Simulation summary

* breithauptite (nickel antimonide) (No. 194): PBE mass density 8.487 g/cm³, average nearest-neighbor distance 2.607 Å, a-axis lattice constant 3.975 Å, lattice parameter c 5.161 Å, mean Sb-site bond distance (CN = 6) 2.633 Å [experimental value: density = 8.639 g/cm³ (breithauptite, X-ray density), a = 3.94, c = 5.14 Å (NiAs type)]
* WGa4 (Immm): PBEsol mass density 9.007 g/cm³, average nearest-neighbor distance 2.455 Å, lattice constant b 5.870 Å, lattice parameter c 7.388 Å, mean W-site bond distance (CN = 12) 2.826 Å
* CaCdZnO3 (P3m1): PBEsol mass density 4.873 g/cm³, average nearest-neighbor distance 2.084 Å, a-axis lattice constant 3.519 Å, lattice parameter c 16.89 Å, mean Ca-site bond distance (CN = 4) 2.197 Å
* rhombohedral Ge2BiInTe5 (No. 160): rev-vdW-DF2 mass density 6.654 g/cm³, average nearest-neighbor distance 2.952 Å, a-axis lattice constant 4.258 Å, lattice parameter c 52.78 Å, mean In-site bond distance (CN = 6) 3.045 Å
* Sr2TaSnO6 (Fm-3m): PBE mass density 6.450 g/cm³, average nearest-neighbor distance 2.208 Å, a-axis lattice constant 8.377 Å, mean Ta-site bond distance (CN = 6) 1.994 Å
* orthorhombic ZrNbSiGe (No. 25): PBEsol mass density 6.936 g/cm³, average nearest-neighbor distance 2.654 Å, a-axis lattice constant 3.725 Å, lattice constant b 7.702 Å, lattice parameter c 4.754 Å, mean Zr-site bond distance (CN = 11) 2.901 Å
* LaScGa2O6 (I-42m): r2SCAN mass density 6.346 g/cm³, average nearest-neighbor distance 2.025 Å, a-axis lattice constant 5.364 Å, lattice parameter c 7.627 Å, mean Sc-site bond distance (CN = 4) 2.161 Å
* tetragonal Sr2AlNbO6 (strontium aluminum niobate) (No. 123): LDA mass density 5.569 g/cm³, average nearest-neighbor distance 2.059 Å, a-axis lattice constant 3.891 Å, lattice parameter c 7.702 Å, mean Al-site bond distance (CN = 6) 1.934 Å
* W3CrFe8 (P3m1): PBE (remark: doubtful) mass density 12.15 g/cm³, average nearest-neighbor distance 2.425 Å, a-axis lattice constant 4.637 Å, lattice parameter c 7.709 Å, mean Cr-site bond distance (CN = 16) 2.750 Å
* AlGaO3 (R32): PBEsol mass density 5.246 g/cm³, average nearest-neighbor distance 1.898 Å, a-axis lattice constant 4.896 Å, lattice parameter c 13.24 Å, mean Al-site bond distance (CN = 6) 1.929 Å
* cubic InF3 (indium(III) fluoride) (No. 221): PBEsol mass density 4.005 g/cm³, average nearest-neighbor distance 2.073 Å, a-axis lattice constant 4.145 Å, mean In-site bond distance (CN = 6) 2.073 Å [experimental value: InF3 (hexagonal, R-3c): density = 4.39 g/cm³ (298 K)]
* orthorhombic LiAsWO6 (No. 74): r2SCAN mass density 5.060 g/cm³, average nearest-neighbor distance 1.902 Å, a-axis lattice constant 6.748 Å, lattice constant b 7.193 Å, lattice parameter c 9.781 Å, mean As-site bond distance (CN = 6) 1.818 Å